DFT results

At the PBE level, a (11-20) film of CaAl2Si2 (thickness ~8 Å, Y replacing the outermost Ca atoms) shows a work function φ of 3.9 eV.

At the PBE level, an AuIn(110) slab in P4/mmm, tetragonal (t_film = 8.0 Å) shows a work function φ of 4.4 eV.

According to r²SCAN+D4, a (001) film of CaSi (about 10 Å thick) has a work function φ of 3.5 eV.

At the PBEsol level, a CoNi2Cu(110) slab in Pmm2, orthorhombic (t_film = 6.0 Å) shows a work function φ of 5.1 eV.

According to PBE, a (10-10)-oriented surface of merenskyite (PdTe2) (t_film = 14.2 Å) has a work function φ of 4.8 eV.

At the PBE+D3(BJ) level, a (110) film of GaP (thickness ~10 Å, Sb replacing the outermost P atoms) shows a work function φ of 3.9 eV.

At the PBE level, the (001) surface of TaB in Cmcm (9.4 Å film) shows a work function φ of 3.6 eV. In the lab, TaB (Cmcm) shows a work function of 2.89 eV.

At the r²SCAN level, a Ba2N(11-20) slab in R-3m, rhombohedral (t_film = 9.9 Å) shows a work function φ of 2.1 eV.